Computed values

Compound, Space group, Case, Method, Remark, Result
SrCaS2, P4/mmm, -, DFT-PBEsol, -, m_h* (harmonic average over directions) 0.483 m_0; modulus of rigidity (Hill average) 37.56 GPa; Young's modulus E in the Hill approximation 92.37 GPa; stiffness matrix element C11 104.1 GPa; stiffness matrix element C12 46.16 GPa
Bi2InSbSe6, R3m, -, r2SCAN+rVV10, -, m_h* (harmonic average over directions) 0.338 m_0
ordered SnZr0.5Ti0.5O3, P4mm, -, DFT-r2SCAN, -, m_h* (harmonic average over directions) 0.546 m_0
GeLiO5P, Pnma, -, r2SCAN+D3(BJ)-ATM, doubtful, m_h* (harmonic average over directions) 2.517 m_0
CdZn7Te8, R3m, +2% biaxial strain in the (0001) plane, PBE+D4, -, m_h* (harmonic average over directions) 0.228 m_0
Ag2TaNbO6, R3, -, DFT-PBE, -, m_h* (harmonic average over directions) 1.881 m_0
Ba2Hf3O9Sr, Cmmm, -, DFT-PBE, doubtful, m_h* (harmonic average over directions) 1.262 m_0
BiFS2Sr, -, two-dimensional crystal, DFT-PBEsol, -, m_h* (harmonic average over directions) 0.100 m_0
LaNb2O8Sc, I-4, "+3% strain along the [001] axis, no transverse cell relaxation", DFT-PBEsol, doubtful, m_h* (harmonic average over directions) 1.712 m_0
PbSrHfZrO6, F-43m, -, DFT-PBE, doubtful, m_h* (harmonic average over directions) 1.496 m_0
Cs2I6PbSn, P4/mmm, -, PW91, -, m_h* (harmonic average over directions) 0.061 m_0
Al2LaLuO6, I-42m, +0.75% (001) biaxial strain, DFT-PBE, -, m_h* (harmonic average over directions) 1.103 m_0; E(ε) − E(0) 0.977 meV per atom; mean in-plane stress σ_∥ (positive = tensile) 2.193 GPa
w-BN, P6_3mc, "ε_[0001] = -3%, uniaxial", non-SCC DFTB (tight binding), -, m_h* (harmonic average over directions) 0.792 m_0; E(ε) − E(0) 14.42 meV per atom; tension-positive uniaxial stress -25.66 GPa
wurtzite MgS, P6_3mc, -, DFT-PBEsol, -, m_h* (harmonic average over directions) 0.678 m_0
ScAlO3, C2/m, -0.75% biaxial strain in the (001) plane, DFT-PBE, doubtful, m_h* (harmonic average over directions) 2.204 m_0
BiNbO6Pb2, Pmm2, under 2 GPa, DFT-PBEsol, doubtful, m_h* (harmonic average over directions) 1.399 m_0
HfSnGe2O8, I-4, -1.6% uniaxial strain along [001], DFT-PBEsol, doubtful, m_h* (harmonic average over directions) 4.629 m_0
ordered Sc0.6In0.4N, I4/mmm, "+2.25% strain along the [001] axis, no transverse cell relaxation", DFT-r2SCAN, -, m_h* (harmonic average over directions) 0.531 m_0
Al3O6Sc, Pm, -, DFT-PBE, doubtful, m_h* (harmonic average over directions) 2.538 m_0
tetragonal CaCl2, -, under 6 GPa, SCAN, -, m_h* (harmonic average over directions) 1.810 m_0
C9Ge5SiSn3, P31m, "+2% equibiaxial strain in (0001), other strain components zero", GLLB-SC, -, m_h* (harmonic average over directions) 0.342 m_0
ordered AlTe0.25Se0.375S0.375, Cm, -1.5% (100) biaxial strain, rev-vdW-DF2, -, m_h* (harmonic average over directions) 0.364 m_0; E(ε) − E(0) 3.947 meV per atom; mean in-plane stress σ_∥ (positive = tensile) -1.670 GPa
Al2LaO6Sc, P4/mmm, -, DFT (LDA), -, m_h* (harmonic average over directions) 0.819 m_0; modulus of rigidity (Hill average) 135.0 GPa; Young's modulus E in the Hill approximation 337.5 GPa; stiffness matrix element C11 393.4 GPa; stiffness matrix element C12 157.3 GPa
AuKNa4Sb2, R-3m, -, DFT-r2SCAN, -, m_h* (harmonic average over directions) 0.406 m_0